Simulation summary

Compound; Symmetry; Method; Result
tetragonal MnNi12Ge3; P4/mmm; r²SCAN; "Mn 3d PDOS at EF (states/eV/Mn atom) 0.19; Ni 3d PDOS at EF (states/eV/Ni atom) 0.71; Ge 4s PDOS at EF (states/eV/Ge atom) 0.032; Ge 4p PDOS at EF (states/eV/Ge atom) 0.15"
tetragonal Sc4AuGa3; P4/mmm; r²SCAN; "Sc 3d PDOS at EF (states/eV/Sc atom) 0.74; Au 5d PDOS at EF (states/eV/Au atom) 0.16; Ga 4s PDOS at EF (states/eV/Ga atom) 0.038; Ga 4p PDOS at EF (states/eV/Ga atom) 0.20"
orthorhombic Pr3Tl5; Cmcm; r²SCAN; "Pr 5d PDOS at EF (states/eV/Pr atom) 0.82; Tl 6s PDOS at EF (states/eV/Tl atom) 0.028; Tl 6p PDOS at EF (states/eV/Tl atom) 0.31"
La3RuGa3Ge2; P-62m; r²SCAN; Ge 4p PDOS at EF (states/eV/Ge atom) 0.11
monoclinic Nb6Mo3Rh; P2_1/m; r²SCAN; "Nb 4d PDOS at EF (states/eV/Nb atom) 0.53; Mo 4d PDOS at EF (states/eV/Mo atom) 0.57; Rh 4d PDOS at EF (states/eV/Rh atom) 0.48"
Zr6MoRu5; Cmmm; r²SCAN; "Zr 4d PDOS at EF (states/eV/Zr atom) 0.25; Mo 4d PDOS at EF (states/eV/Mo atom) 0.74; Ru 4d PDOS at EF (states/eV/Ru atom) 0.26"
trigonal LiTi3Se6; P-3m1; r2SCAN+rVV10; "Ti 3d PDOS at EF (states/eV/Ti atom) 1.22; Se 4p PDOS at EF (states/eV/Se atom) 0.10"
tetragonal Ca2Rh5AlP2; P4/mbm; r²SCAN; "Ca 3d PDOS at EF (states/eV/Ca atom) 0.068; Rh 4d PDOS at EF (states/eV/Rh atom) 0.30; Al 3p PDOS at EF (states/eV/Al atom) 0.21; P 3p PDOS at EF (states/eV/P atom) 0.17"